According to r²SCAN, monoclinic AgS2Y(001) surface (C2/m) (12.2 Å film) has a surface energy γ of 1.09 J/m^2.
At the HISS level, hexagonal Pt2Te(0001) surface (P63/mmc) (4.3 Å film) shows a calculated bandgap of 0.00 eV.